First-principles data

Task: estimate the optB88-vdW//r2SCAN+rVV10 result for aniline adsorbed on α-cristobalite SiO$_{2}$(101) slab terminated with chlorine at 4.9 atoms/nm² (1.63 nm² cell) (remark: not checked against measurements).
Answer: energy change on adsorption of the intact molecule (negative if bound) -0.54 eV

Q: What does r2SCAN+rVV10 give for (1-ethyl-1,4-cyclohexadiene)(ethylbenzene)ruthenium adsorbed on a full inhibitor layer of 3-hexyne (bound by hexyne → C6H9* + ½ H2; 3.2 per nm²), less one molecule per cell, on clean Ru(0001) (1.57 nm² cell) (remark: not checked against measurements)?
A: The energy change on adsorption of the intact molecule (negative if bound) is -0.69 eV.

Q: What does optB88-vdW//r2SCAN+rVV10 give for aniline adsorbed on Si0.5Ge0.5(100)-(2×1), with one H on each dimer atom (1.22 nm² cell) (remark: not checked against measurements; one random arrangement of the alloy)?
A: The energy change on adsorption of the intact molecule (negative if bound) is -0.51 eV.

Q: What does rev-vdW-DF2//r2SCAN+rVV10 give for MoO2Cl2 adsorbed on a full inhibitor layer of (dimethylamino)trimethylsilane (bound by SiMe3(NMe2) + H* → SiC3H9* + C2H7N; 2.5 per nm²) on amorphous Si$_{2}$N$_{2}$O (1.7 NH$_{2}$/nm², 3.4 OH/nm², 3.4 NH/nm²) (1.18 nm² cell) (remark: not checked against measurements; one patch of a glass that a learned potential made; the slab has a lower form)?
A: The energy change on adsorption of the intact molecule (negative if bound) is -0.37 eV.

Task: estimate the r2SCAN+rVV10 result for (cyclopentadienyl)tris(dimethylamido)hafnium adsorbed on a full inhibitor layer of hexanethiol (bound by HexSH → C6H13S* + ½ H2; 6.1 per nm²) on clean Cu(111) (1.48 nm² cell) (remark: not checked against measurements).
Answer: energy change on adsorption of the intact molecule (negative if bound) -0.51 eV

Task: estimate the r2SCAN+rVV10 result for dichlorobis(cyclopentadienyl)hafnium adsorbed on a full inhibitor layer of butanethiol (bound by BuSH + OH* → C4H9S* + H2O; 3.3 per nm²), less one molecule per cell, on a-HfO$_{2}$ with a surface OH coverage of 6.7 per nm² (1.19 nm² cell) (remark: not checked against measurements; one patch of a glass that a learned potential made).
Answer: energy change on adsorption of the intact molecule (negative if bound) -0.83 eV

Q: What does HSE06-D3(BJ)//r2SCAN+rVV10 give for trimethoxy(propyl)silane adsorbed on a-Si$_{3}$N$_{4}$ surface bearing 4.3 NH$_{2}$ groups and 4.3 NH groups per nm² (1.16 nm² cell) (remark: not checked against measurements; one patch of a glass that a learned potential made; the slab has a lower form)?
A: The energy change on adsorption of the intact molecule (negative if bound) is -0.98 eV.

Q: What does rev-vdW-DF2//r2SCAN+rVV10 give for dichlorobis(cyclopentadienyl)hafnium adsorbed on clean W(110) (1.13 nm² cell) (remark: this method missed its lab check on desorption; the adsorbed molecule has a nearly broken bond)?
A: The energy change on adsorption of the intact molecule (negative if bound) is -1.89 eV.

Q: What does r2SCAN+rVV10 give for MoO2Cl2 adsorbed on a full inhibitor layer of butanoic acid (bound by nPrCOOH + OH* → C4H7O2* + H2O; 4.5 per nm²) on amorphous Al2O3 with 7.2 OH per nm² (1.11 nm² cell) (remark: not checked against measurements; one patch of a glass that a learned potential made; the slab has a lower form)?
A: The energy change on adsorption of the intact molecule (negative if bound) is -0.48 eV.

Q: What does rev-vdW-DF2//r2SCAN+rVV10 give for WCl5 adsorbed on a full inhibitor layer of butanethiol (bound by BuSH → C4H9S* + ½ H2; 5.6 per nm²), less one molecule per cell, on clean (100) surface of TiN (1.78 nm² cell) (remark: not checked against measurements; its electronic state is in doubt; the reference layer relaxed to a lower form)?
A: The energy change on adsorption of the intact molecule (negative if bound) is -0.69 eV.

Task: estimate the optB88-vdW//r2SCAN+rVV10 result for CF3COOH adsorbed on bare Mo(110) (1.12 nm² cell) (remark: not checked against measurements).
Answer: energy change on adsorption of the intact molecule (negative if bound) -2.17 eV

Q: What does rev-vdW-DF2//r2SCAN+rVV10 give for SiH3Cl adsorbed on Si(100)-(2×1) with two H per dimer, one on each dimer atom (1.18 nm² cell) (remark: not checked against measurements)?
A: The energy change on adsorption of the intact molecule (negative if bound) is -0.26 eV.

Q: What does optB88-vdW//r2SCAN+rVV10 give for tetraisopropoxohafnium adsorbed on bare TiSi$_{2}$(001) in the C54 phase (1.57 nm² cell) (remark: not checked against measurements; includes a rearrangement of the surface; the slab has a lower form)?
A: The energy change on adsorption of the intact molecule (negative if bound) is -4.07 eV.

Task: estimate the optB88-vdW//r2SCAN+rVV10 result for HfCl4 adsorbed on a full inhibitor layer of aniline (bound by aniline + OH* → C6H6N* + H2O; 2.7 per nm²), less one molecule per cell, on a-TiO$_{2}$ with a surface OH coverage of 4.1 per nm² (1.46 nm² cell) (remark: not checked against measurements; one patch of a glass that a learned potential made).
Answer: energy change on adsorption of the intact molecule (negative if bound) -2.39 eV

Q: What does rev-vdW-DF2//r2SCAN+rVV10 give for MoCl5 adsorbed on a full inhibitor layer of ethanol (bound by EtOH + OH* → C2H5O* + H2O; 4.7 per nm²), less one molecule per cell, on amorphous Ta2O5 with 4.7 OH per nm² (1.27 nm² cell) (remark: not checked against measurements; it binds more strongly between the inhibitors; one patch of a glass that a learned potential made; the slab has a lower form)?
A: The energy change on adsorption of the intact molecule (negative if bound) is -0.95 eV.

Q: What does optB88-vdW//r2SCAN+rVV10 give for 3-hexyne adsorbed on AlN(0001), with NH2 on three in four of the top Al atoms and NH3 on the rest (1.00 nm² cell) (remark: not checked against measurements; the polar slab has an unscreened field)?
A: The energy change on adsorption of the intact molecule (negative if bound) is -0.66 eV.

Q: What does ωB97M-V//r2SCAN+rVV10 give for Hf(NO3)4 adsorbed on amorphous WO$_{3}$ slab with a surface OH density of 4.1 per nm², modeling the native oxide on tungsten (1.46 nm² cell) (remark: not checked against measurements; one patch of a glass that a learned potential made)?
A: The energy change on adsorption of the intact molecule (negative if bound) is -1.46 eV.

Q: What does RPBE//r2SCAN+rVV10 give for HfCl4 adsorbed on bare NiSi(010), in the setting Pnma, whose b is the shortest axis (1.13 nm² cell) (remark: not checked against measurements; includes a rearrangement of the surface; the slab has a lower form)?
A: The energy change on adsorption of the intact molecule (negative if bound) is -0.02 eV.

Q: What does r2SCAN+rVV10 give for tricarbonyl(trimethylenemethane)ruthenium adsorbed on a full inhibitor layer of ethanol (bound by EtOH → C2H5O* + ½ H2; 4.2 per nm²), less one molecule per cell, on clean Pt(111) (1.67 nm² cell) (remark: not checked against measurements)?
A: The energy change on adsorption of the intact molecule (negative if bound) is -0.78 eV.